Simulation summary

Q: What does PBEsol on HSE06 geometries give for the Ga$_\text{Hf}$-Sc$_\text{Hf}$ complex in HfZrO$_4$ (space group Pc, monoclinic) (polar orthorhombic phase, Hf and Zr in alternate (001) planes, charge -1, spin 1/2, about C1 symmetry, nucleus: O with 1 Hf at 2.03 Å, 1 Ga at 2.06 Å and 1 Zr at 2.15 Å, 2.52 Å from the atom with the most spin) (remark: this charge is never the stable one)?
A: The ¹⁷O isotropic hyperfine coupling constant is -13.7 MHz, the anisotropic ¹⁷O hyperfine coupling constant b (A∥ = a + 2b) is -24.6 MHz, the ¹⁷O quadrupolar coupling constant C$_Q$ is -2.13 MHz and the Voronoi atomic spin population ρ is 0.157 electrons.

Q: What does r2SCAN on HSE06 geometries give for the Ti$_\text{Zr}$-Y$_\text{Zr}$ complex in monoclinic ZrO$_2$ (space group P2$_1$/c, monoclinic) (charge 0, spin 1/2, about C1 symmetry, nucleus: O with 3 Zr at 2.06 to 2.15 Å, 2.7 Å from the atom with the most spin) (remark: a lower, rearranged state exists; in a test radical the isotropic part was over 25% off the all-electron value)?
A: The ¹⁷O isotropic hyperfine coupling constant is -6.36 MHz and the anisotropic ¹⁷O hyperfine coupling constant b (A∥ = a + 2b) is -6.21 MHz.

Task: estimate the DD-PBE0 on HSE06 geometries result for the Ga$_\text{Al}$-Zn$_\text{Al}$ complex in alpha-Al$_2$O$_3$ (charge 0, spin 1/2, about C1 symmetry, nucleus: O with 2 Al at 1.81 to 1.89 Å, 1 Zn at 1.91 Å and 1 Ga at 2.01 Å, 4.1 Å from the atom with the most spin) (remark: HSE06, which gave the structure, may spread the hole too far).
Answer: ¹⁷O isotropic hyperfine coupling constant -6.88 MHz, anisotropic ¹⁷O hyperfine coupling constant b (A∥ = a + 2b) -4.69 MHz, ¹⁷O quadrupolar coupling constant C$_Q$ 2.22 MHz and Voronoi atomic spin population ρ 0.026 electrons

Task: estimate the PBEsol on HSE06 geometries result for the F$_\text{O}$-Sc$_\text{Mg}$ complex in periclase (MgO) (charge +1, spin 1/2, about C2v symmetry, nucleus: O with 5 Mg at 2.10 to 2.17 Å and 1 Sc at 2.12 Å, 2.12 Å from the atom with the most spin, mean of 2 alike).
Answer: ¹⁷O isotropic hyperfine coupling constant -12.6 MHz, anisotropic ¹⁷O hyperfine coupling constant b (A∥ = a + 2b) -0.34 MHz, ¹⁷O quadrupolar coupling constant C$_Q$ 0.64 MHz and Voronoi atomic spin population ρ 0.003 electrons

Task: estimate the hybrid DFT (HSE06) result for the Ge$_\text{Y}$-O$_\text{i}$ complex in cubic Y$_2$O$_3$ (charge +2, spin 1/2, on the Y site with 6 O at a mean 2.28 Å, about C1 symmetry, nucleus: O with 1 O at 1.44 Å, 1 Ge at 1.92 Å and 2 Y at 2.54 to 2.68 Å, part of the defect, 2.58 Å from the atom with the most spin).
Answer: ¹⁷O isotropic hyperfine coupling constant -15.8 MHz, anisotropic ¹⁷O hyperfine coupling constant b (A∥ = a + 2b) -12.7 MHz, ¹⁷O quadrupolar coupling constant C$_Q$ -16.7 MHz, nuclear quadrupole coupling asymmetry η 0.28, Voronoi atomic spin population ρ 0.065 electrons and s-projected spin magnetization within the atom's PAW sphere 0.002 electrons

Q: What does DD-PBE0 on HSE06 geometries give for an Ir$_\text{Ti}$ center in rutile (TiO$_2$) (charge 0, spin 1/2, about C2h symmetry, nucleus: O with 3 Ti at 1.94 to 1.99 Å, 4.08 Å from the atom with the most spin, mean of 4 alike)?
A: The ¹⁷O isotropic hyperfine coupling constant is -0.61 MHz, the anisotropic ¹⁷O hyperfine coupling constant b (A∥ = a + 2b) is -0.67 MHz, the ¹⁷O quadrupolar coupling constant C$_Q$ is 1.44 MHz and the Voronoi atomic spin population ρ is 0.004 electrons.

Task: estimate the r2SCAN on HSE06 geometries result for the Hf$_\text{Si}$-Hf$_\text{Si}$ complex in α-quartz SiO$_2$ (space group P3$_2$21, trigonal) (charge -1, spin 1/2, about C1 symmetry, nucleus: O with 1 Si at 1.59 Å and 1 Hf at 1.96 Å, 4.62 Å from the atom with the most spin) (remark: in a test radical the isotropic part was over 25% off the all-electron value).
Answer: ¹⁷O isotropic hyperfine coupling constant -25.0 MHz and anisotropic ¹⁷O hyperfine coupling constant b (A∥ = a + 2b) -3.45 MHz

Q: What does r2SCAN on HSE06 geometries give for the Y$_\text{Hf}$-H$_\text{i}$ complex in polar orthorhombic HfO$_2$ (space group Pca2$_1$, orthorhombic) (charge +1, spin 1/2, about C1 symmetry, nucleus: O with 3 Hf at 2.06 to 2.31 Å and 1 O at 2.36 Å, 2.36 Å from the atom with the most spin) (remark: the electron may be partly the host's own; in a test radical the isotropic part was over 25% off the all-electron value)?
A: The ¹⁷O isotropic hyperfine coupling constant is -52.6 MHz and the anisotropic ¹⁷O hyperfine coupling constant b (A∥ = a + 2b) is -49.5 MHz.

Q: What does DD-PBE0 on HSE06 geometries give for Ga on Sn's site next to interstitial H in rutile SnO2 (space group P42/mnm) (charge +1, spin 1/2, about C1 symmetry, nucleus: O with 2 Sn at 2.18 Å, 1 Ga at 2.25 Å and 1 H at 2.45 Å, with the most spin)?
A: The ¹⁷O isotropic hyperfine coupling constant is -51.0 MHz, the anisotropic ¹⁷O hyperfine coupling constant b (A∥ = a + 2b) is -133 MHz, the ¹⁷O quadrupolar coupling constant C$_Q$ is -13.8 MHz and the Voronoi atomic spin population ρ is 0.908 electrons.

Q: What does r2SCAN on HSE06 geometries give for a Ni$_\text{Ge}$ center in rutile GeO$_2$ (space group P4$_2$/mnm, tetragonal) (charge -2, spin 1, about D2h symmetry, nucleus: O with 2 Ge at 1.81 Å and 1 Ni at 1.99 Å, 1.99 Å from the atom with the most spin, mean of 4 alike) (remark: in a test radical the isotropic part was over 25% off the all-electron value)?
A: The ¹⁷O isotropic hyperfine coupling constant is -28.9 MHz and the anisotropic ¹⁷O hyperfine coupling constant b (A∥ = a + 2b) is -4.98 MHz.

Task: estimate the hybrid DFT (HSE06) result for Hf on Ga's site next to Li on Ga's site in β-Ga2O3 (space group C2/m) (charge +1, spin 1, on the Ga site with 4 O at a mean 1.84 Å and the Ga site with 6 O at a mean 2.00 Å, about C1 symmetry, nucleus: O with 1 Li at 1.94 Å and 2 Ga at 2.01 to 2.02 Å, with the most spin).
Answer: ¹⁷O isotropic hyperfine coupling constant -24.2 MHz, anisotropic ¹⁷O hyperfine coupling constant b (A∥ = a + 2b) -67.1 MHz, ¹⁷O quadrupolar coupling constant C$_Q$ -14.8 MHz, nuclear quadrupole coupling asymmetry η 0.21, Voronoi atomic spin population ρ 0.924 electrons and s-projected spin magnetization within the atom's PAW sphere 0.013 electrons

Task: estimate the hybrid DFT (HSE06) result for the La$_\text{Hf}$-La$_\text{Hf}$ complex in hafnon (HfSiO$_4$) (charge 0, spin 1, about C1 symmetry, nucleus: O with 1 Si at 1.60 Å, 1 Hf at 2.11 Å and 1 La at 2.52 Å, 7.0 Å from the atom with the most spin) (remark: the defect's images may have set the spin's place).
Answer: ¹⁷O isotropic hyperfine coupling constant -6.38 MHz, anisotropic ¹⁷O hyperfine coupling constant b (A∥ = a + 2b) -14.9 MHz, ¹⁷O quadrupolar coupling constant C$_Q$ 3.94 MHz, nuclear quadrupole coupling asymmetry η 0.73, Voronoi atomic spin population ρ 0.174 electrons and s-projected spin magnetization within the atom's PAW sphere 0.003 electrons